We ran PBEsol ΔSCF on r²SCAN+rVV10 geometries on a surface Ti atom (bonded to 5 N, and to S of the adsorbate; 0.1 Å below the adsorbate-free surface's top heavy atom) beside intact adsorbed EtSH on bare, unpassivated (100) TiN (surface concentration Γ = 0.86 nm⁻²) (remark: its lab check passed, but had no case like this) and found that its Ti 2p3/2 binding energy shift relative to the substrate peak is 0.05 eV.
We ran r²SCAN ΔSCF on r²SCAN+rVV10 geometries on a surface Ti atom (bonded to 6 Si, and to N of the adsorbate; 0.1 Å below the adsorbate-free surface's top heavy atom) beside intact adsorbed N2 on clean C54-TiSi2(001) (surface concentration Γ = 0.64 nm⁻²) (remark: its lab check passed, but had no case like this; the thin slab distorts; the surface is metastable, as it has a lower form; a bond of the surface opens) and found that its Ti 2p3/2 binding energy shift relative to the substrate peak is 0.45 eV, its initial-state contribution to the substrate-referenced titanium 2p3/2 binding-energy shift is 0.71 eV and its ΔBE_final(Ti 2p3/2) vs. substrate peak is -0.26 eV.